Within harmonic transition-state theory on r²SCAN+rVV10//rev-vdW-DF2, Al(CH3)2Cl(ads) → Al(CH3)2(ads) + Cl(ads) on Al-terminated RuAl(100) at a Cp precoverage of 3.1 nm⁻² (slab area 1.61 × 10⁻¹⁴ cm² per cell) (remark: the same calculation in rev-vdW-DF2 missed its lab check on clean surfaces' barriers; the barrier may be far too high, as the top wasn't joined to the reactant; any barrier to entering the layer is left out; no saddle, as the path falls straight to the products; may be too fast, as any rise to the separated fragments isn't counted) is found to have a log10 of the reactive sticking probability at 300 °C, assuming no blocking by the layer of -3.8. Within r²SCAN, helium interstitial at the 30-degree C-core basal-plane Shockley partial in hexagonal silicon carbide (space group P63mc, #186) (4H polytype, Burgers vector 1/3⟨1-100⟩, line along ⟨11-20⟩, glide plane (0001), core structure: glide set, with its core atoms paired along the line, one defect per 12.3 Å of line) (remark: this method missed its lab check in Si) is found to have a segregation energy to the dislocation for charge state 0, sign chosen so that positive means attraction of 1.29 eV. Within HSE06-D3(BJ)//r²SCAN+rVV10, the reaction O-H* + O-Sn(NMe2)3* → (O)2Sn(NMe2)2* + HNMe2 (later ligand exchange; following O-H* + Sn(NMe2)4 → O-Sn(NMe2)3* + HNMe2; the grafted Sn is bonded to one O of the surface) on Si(100)-(2×1), with one OH and one H on each dimer, and every OH on the same side of the row (1.18 nm² cell) (remark: its k-points omit Γ, so the gap may be too wide) is found to have a theoretical E_gap (thin slab, incl. surface states, before reaction) of 1.98 eV, a position of the slab's highest filled level on the vacuum scale prior to the reaction step of -4.56 eV, a slab LUMO energy relative to vacuum before the reaction step of -2.59 eV and a theoretical band gap of the thin slab at the transition state (surface states included) of 1.92 eV. Within r²SCAN with semicore states, an O atom (bonded to 2 In and 1 Ga at 1.84 to 2.14 Å) in amorphous indium gallium zinc oxide with an atomic ratio of In:Ga:Zn = 4:1:1 (sample 7, generated by quenching, no defect introduced) (remark: such values missed their lab check; a learned potential made the glass) is found to have a ¹⁷O QCC (C_Q) of 5.29 MHz.